According to r²SCAN, a neutral N vacancy in α-silicon nitride (site 6c at 0.0 0.69 0.04, N-rich) has a formation energy before relaxation of 6.44 eV and a net magnetic moment change Δμ of 1 μ_B. According to r²SCAN, a neutral Se vacancy in trigonal Sr2CdZnO2Se2 [P3m1] (site 1b at 1/3 2/3 0.81, Se-rich) has a formation energy before relaxation of 3.50 eV and a net magnetic moment change Δμ of 0.0 μ_B. At the r2SCAN+rVV10 level, a neutral Al vacancy in orthorhombic InAl4Sb5 [Imm2] (site 4d at 0 0.4 1.0, Al-rich) shows a formation energy before relaxation of 3.19 eV. According to r²SCAN, a neutral Pt vacancy in cubic Zr4Pt2N [Fd-3m] (Pt-rich) has a formation energy before relaxation of 4.01 eV. At the r2SCAN+rVV10 level, a neutral vanadium vacancy in tetragonal V2Te [P4/nmm] (site 2c at 0.25 0.25 0.81, V-rich) shows a formation energy before relaxation of 1.94 eV and a net magnetic moment change Δμ of 2.9 μ_B. According to r2SCAN+rVV10, a neutral Mg vacancy in tetragonal Ca2MgZnBi4 [I-4m2] (Mg-rich) has a formation energy before relaxation of 1.60 eV. At the r²SCAN level, a neutral U vacancy in AuCu3-type UGe3 (U-rich) shows a formation energy before relaxation of 3.25 eV and a net magnetic moment change Δμ of 1.9 μ_B. According to r²SCAN, a neutral O vacancy in tetragonal BaSr3Ti4O12 [I4mm] (site 8c at 0.25 0.25 0.51, O-rich) has a formation energy before relaxation of 6.52 eV and a net magnetic moment change Δμ of 0.0 μ_B. According to r²SCAN, a neutral P vacancy in hexagonal TiRuP [P-62m] (site 1a at 0 0 0, P-rich) has a formation energy before relaxation of 3.25 eV and a net magnetic moment change Δμ of 0.0 μ_B. According to r²SCAN, a neutral Zn vacancy in rhombohedral ZnGa4As4S [R3m] (Zn-rich) has a formation energy before relaxation of 2.69 eV. At the r²SCAN level, a neutral Sc vacancy in orthorhombic Sc5AsS4 [Immm] (site 4i at 0 0 0.2, Sc-rich) shows a formation energy before relaxation of 1.00 eV and a net magnetic moment change Δμ of 0.0 μ_B. At the r²SCAN level, a neutral Rh vacancy in monoclinic Ba8Rh2Au3 [C2/m] (Rh-rich) shows a formation energy before relaxation of 0.60 eV and a net magnetic moment change Δμ of 0.3 μ_B. According to r2SCAN+rVV10, a neutral S vacancy in trigonal palladium thiophosphate (Pd3P2S8) [P-3m1] (site 2d at 1/3 2/3 0.6, S-rich) has a formation energy before relaxation of 1.19 eV and a net magnetic moment change Δμ of 0.0 μ_B. According to r²SCAN, a neutral Al vacancy in rhombohedral CaAl2O(BO3)2 [R-3c] (Al-rich) has a formation energy before relaxation of 14.17 eV and a net magnetic moment change Δμ of 1 μ_B. At the r²SCAN level, a neutral Ti vacancy in sillenite Bi12TiO20 (Ti-rich) shows a formation energy before relaxation of 15.59 eV and a net magnetic moment change Δμ of 2 μ_B. According to r²SCAN, a neutral Nb vacancy in Nb2B3 [Cmcm] (site 4c at 0 0.07 0.25, Nb-rich) has a formation energy before relaxation of 2.78 eV and a net magnetic moment change Δμ of 0.0 μ_B. According to r²SCAN, a neutral Sb vacancy in rhombohedral Ca3SbO6 [R-3] (site 3b at 0 0 0.5, Sb-rich) has a formation energy before relaxation of 14.28 eV. According to r²SCAN, a neutral Se vacancy in SrCuSeF [P4/nmm] (Se-rich) has a formation energy before relaxation of 3.72 eV and a net magnetic moment change Δμ of 0.0 μ_B. At the r²SCAN level, a neutral Pd vacancy in TaPd2 [Immm] (Pd-rich) shows a formation energy before relaxation of 2.58 eV and a net magnetic moment change Δμ of 0.0 μ_B. According to r²SCAN, a neutral Y vacancy in hexagonal Y5Si3 [P6_3/mcm] (site 4d at 1/3 2/3 0, Y-rich) has a formation energy before relaxation of 2.98 eV. According to r²SCAN, a neutral O vacancy in gamma-sodium tetraborate (site 2i at 0.17 0.95 0.21, O-rich) has a formation energy before relaxation of 7.08 eV and a net magnetic moment change Δμ of 0.0 μ_B. At the r²SCAN level, a neutral Pd vacancy in cubic SrPd3O4 [Pm-3n] (Pd-rich) shows a formation energy before relaxation of 2.28 eV and a net magnetic moment change Δμ of 0.0 μ_B. At the r²SCAN level, a neutral Al vacancy in hexagonal monocalcium aluminate (CaAl2O4) [P6_3] (site 6c at 0.02 0.34 0.7, Al-rich) shows a formation energy before relaxation of 13.66 eV and a net magnetic moment change Δμ of 1 μ_B. According to r²SCAN, a neutral Sc vacancy in ScZr6Co2 [Immm] (site 2a at 0 0 0, Sc-rich) has a formation energy before relaxation of 1.79 eV and a net magnetic moment change Δμ of 0.0 μ_B. According to r²SCAN, a neutral W vacancy in orthorhombic WCoP [Pnma] (W-rich) has a formation energy before relaxation of 0.41 eV and a net magnetic moment change Δμ of 0.0 μ_B. At the r2SCAN+U level, a neutral Y vacancy in tetragonal BaYMn2O5 [P4/mmm] (Y-rich) shows a formation energy before relaxation of 10.79 eV and a net magnetic moment change Δμ of 0.0 μ_B. At the r2SCAN+rVV10 level, a neutral Te vacancy in 1T-silicon ditelluride [P-3m1] (Te-rich) shows a formation energy before relaxation of 1.21 eV. At the r²SCAN level, a neutral N vacancy in rocksaline MgMoN2 (N-rich) shows a formation energy before relaxation of 3.81 eV and a net magnetic moment change Δμ of 1 μ_B. According to r²SCAN, a neutral N vacancy in monoclinic Y5TiN6 [C2/m] (site 8j at 0.24 0.34 0.74, N-rich) has a formation energy before relaxation of 4.43 eV and a net magnetic moment change Δμ of 0.0 μ_B. At the r²SCAN level, a neutral As vacancy in trigonal Sr3Cu2Cd2As4 [P-3m1] (site 2d at 1/3 2/3 0.38, As-rich) shows a formation energy before relaxation of 3.09 eV. According to r²SCAN, a neutral As vacancy in tetragonal V3As2 [P4/m] (site 4j at 0.09 0.25 0, As-rich) has a formation energy before relaxation of 3.77 eV and a net magnetic moment change Δμ of -1.5 μ_B. According to r2SCAN+rVV10, a neutral Sb vacancy in tetragonal In2SbAs [I-42d] (Sb-rich) has a formation energy before relaxation of 2.70 eV.